Simulation summary

[r2SCAN+SOC] tetragonal Ti-Mn-Ga compound TiMn2Ga4 [I4/mmm, #139]: orbital moments (spins along c, Ti) = -0.020 μB, orbital moments (spins along c, Mn) = 0.015 μB, orbital moments (spins along a, Ti) = -0.019 μB, orbital moments (spins along a, Mn) = 0.017 μB
[r2SCAN+SOC] CoRhCuGe [F-43m]: orbital moments (spins along [1 −1 1], Ge) = -0.003 μB, orbital moments (spins along [110], Ge) = 0.001 μB
[r2SCAN+SOC] monoclinic manganese palladium oxide (Mn2Pd3O8) [C2/m, #12]: orbital moments (spins along [1 0 0.63], Mn) = -0.003 μB, orbital moments (spins along b, Mn) = -0.002 μB
[r2SCAN+SOC] tetragonal Mo-Pd-Al compound MoPd6Al [P4/mmm, #123]: orbital moments (spins along c, Mo) = -0.014 μB, orbital moments (spins along a, Mo) = -0.025 μB
[r2SCAN+SOC] monoclinic manganese niobium vanadium oxide (MnNbVO6) [Cm, #8]: orbital moments (spins along [1 0 0.35], V) = -0.003 μB
[r2SCAN+SOC] monoclinic copper chromium vanadium oxide (CuCrV4O12) [C2, #5]: orbital moments (spins along [−0.13 0 1], Cu) = 0.005 μB, orbital moments (spins along [−0.13 0 1], Cr) = -0.028 μB
[r2SCAN+SOC] tetragonal Cr-Mn-Cu-Au compound CrMnCuAu [I-4m2, #119]: orbital moments (spins along c, Mn) = 0.009 μB, orbital moments (spins along a, Cr) = -0.014 μB, orbital moments (spins along a, Mn) = 0.006 μB
[r2SCAN+SOC] tetragonal Fe-Al-Sn compound Fe6AlSn [P4/mmm, #123]: orbital moments (spins along c, Al) = -0.002 μB, orbital moments (spins along c, Sn) = 0.005 μB, orbital moments (spins along a, Al) = -0.003 μB
[r2SCAN+SOC] tetragonal Mn-Fe-Zn compound MnFeZn2 [P4mm, #99]: orbital moments (spins along c, Mn) = 0.003 μB, orbital moments (spins along c, Fe) = 0.050 μB, orbital moments (spins along a, Mn) = 0.007 μB, orbital moments (spins along a, Fe) = 0.055 μB
[r2SCAN+SOC] hexagonal calcium chromium germanide (CaCrGe3) [P63/mmc, #194]: orbital moments (spins along c, Cr) = -0.004 μB, orbital moments (spins along a, Cr) = -0.010 μB
[r2SCAN+SOC] Zr2V3Fe [R-3m]: orbital moments (spins along c, Fe) = 0.039 μB, orbital moments (spins along a, V) = -0.023 μB, orbital moments (spins along a, Fe) = 0.033 μB
[r2SCAN+SOC] tetragonal Ni-Ir compound Ni3Ir [I4/mmm, #139]: orbital moments (spins along c, Ir) = 0.096 μB, orbital moments (spins along a, Ir) = 0.109 μB
[r2SCAN+SOC] La2MnRh2 [Immm]: orbital moments (spins along c, Mn) = 0.015 μB, orbital moments (spins along [0.93 1 0], Mn) = 0.007 μB
[r2SCAN+SOC] tetragonal barium manganese sulfide (Ba3Mn2S7) [I4/mmm, #139]: orbital moments (spins along c, Mn) = 0.006 μB, orbital moments (spins along a, Mn) = 0.004 μB
[r2SCAN+SOC] orthorhombic Zr-Co-Bi compound Zr12Co5Bi [Immm, #71]: orbital moments (spins along c, Bi) = 0.002 μB, orbital moments (spins along b, Bi) = 0.003 μB
[r2SCAN+SOC] tetragonal Mn-Al compound MnAl3 [I4/mmm, #139]: orbital moments (spins along c, Mn) = 0.017 μB, orbital moments (spins along a, Mn) = 0.016 μB
[r2SCAN+SOC] rhombohedral cobalt iron nitride (CoFeN2) [R3m, #160]: orbital moments (spins along b, Fe) = 0.027 μB, orbital moments (spins along [1 0.50 −0.22], Co) = 0.051 μB, orbital moments (spins along [1 0.50 −0.22], Fe) = 0.021 μB
[r2SCAN+SOC] Rb3ScCr2Se6 [C2/m]: orbital moments (spins along [0.40 0 1], Sc) = 0.002 μB, orbital moments (spins along [0.40 0 1], Cr) = 0.003 μB, orbital moments (spins along [1 0 −0.05], Sc) = 0.001 μB, orbital moments (spins along [1 0 −0.05], Cr) = 0.001 μB
[r2SCAN+SOC] monoclinic manganese gold nitride (Mn2AuN) [P21/m, #11]: orbital moments (spins along [1 0 −0.12], Au) = 0.012 μB, orbital moments (spins along [1 0 −0.12], N) = -0.001 μB, orbital moments (spins along [1 0 0.89], Au) = 0.002 μB, orbital moments (spins along [1 0 0.89], N) = -0.003 μB
[r2SCAN+SOC] trigonal cesium yttrium manganese chloride (CsYMnCl6) [P312, #149]: orbital moments (spins along c, Mn) = 0.004 μB, orbital moments (spins along [1 −1 0], Mn) = 0.004 μB
[r2SCAN+SOC] monoclinic lithium iron oxide (Li2FeO3) [C2/m, #12]: orbital moments (spins along [−0.96 0 1], Fe) = 0.002 μB, orbital moments (spins along [101], Fe) = 0.017 μB
[r2SCAN+SOC] tetragonal yttrium chromium gold carbide (Y2CrAuC) [P4/mmm, #123]: orbital moments (spins along c, Y) = -0.011 μB, orbital moments (spins along c, Cr) = -0.020 μB, orbital moments (spins along a, Y) = 0.008 μB
[r2SCAN+SOC] orthorhombic MnCl2·H2O [Pnma, #62]: orbital moments (spins along b, Mn) = 0.003 μB, orbital moments (spins along a, Mn) = 0.004 μB
[r2SCAN+SOC] tetragonal Fe-Pd-Pt compound FePd2Pt9 [P4/mmm, #123]: orbital moments (spins along c, Fe) = 0.077 μB, orbital moments (spins along c, Pd) = -0.007 μB, orbital moments (spins along [110], Fe) = 0.075 μB, orbital moments (spins along [110], Pd) = -0.013 μB
[r2SCAN+SOC] monoclinic cesium thallium manganese chloride (CsTlMnCl4) [P21/m, #11]: orbital moments (spins along [1 0 0.18], Mn) = 0.005 μB, orbital moments (spins along b, Mn) = 0.005 μB
[r2SCAN+SOC] tetragonal Nb-Cr-Fe compound Nb2CrFe [P4/mmm, #123]: orbital moments (spins along a, Nb) = -0.014 μB, orbital moments (spins along a, Cr) = 0.006 μB, orbital moments (spins along a, Fe) = 0.043 μB
[r2SCAN+SOC] monoclinic manganese chromium sulfide (MnCrS4) [P2/m, #10]: orbital moments (spins along b, Mn) = 0.003 μB, orbital moments (spins along [301], Mn) = 0.002 μB, orbital moments (spins along [301], Cr) = -0.018 μB
[r2SCAN+SOC] rhombohedral magnesium manganese oxide (Mg2Mn3O8) [R-3m, #166]: orbital moments (spins along c, Mn) = -0.013 μB
[r2SCAN+SOC] tetragonal Ta-Cr-Ir compound TaCrIr2 [P4/mmm, #123]: orbital moments (spins along a, Cr) = 0.025 μB
[r2SCAN+SOC] tetragonal Cr-Rh-Ga compound Cr3Rh4Ga [I4/mmm, #139]: orbital moments (spins along c, Ga) = -0.003 μB, orbital moments (spins along a, Ga) = -0.001 μB
[r2SCAN+SOC] Mg2VCl6 [C2/m]: orbital moments (spins along [−0.41 0.01 1], V) = -0.022 μB, orbital moments (spins along [0.49 −0.01 1], V) = -0.022 μB
[r2SCAN+SOC] tetragonal Ti-Mn-Cu compound Ti3Mn2Cu [P4/mmm, #123]: orbital moments (spins along c, Mn) = 0.006 μB, orbital moments (spins along a, Mn) = 0.009 μB